Simulation summary

When a gain peak (mostly the antisymmetric deformation of CH3 bonded to N) in the infrared difference spectrum (after less before, reacting groups only, field normal to the surface, 20 cm-1 line width) of the step O-HfCl3* + MeNH2 → O-HfCl2(NHMe)* + HCl (earlier: HfCl4 binds at O-H and loses Cl as HCl) on α-cristobalite SiO2(101) surface with 4.9 single silanol groups per nm² (A_cell = 1.6 nm²) is calculated with r2SCAN+rVV10 (remark: not checked against measurements; the product may have lower forms), the IR band strength gained per cell, quoted for a single line with the same peak height is 6.8 km/mol.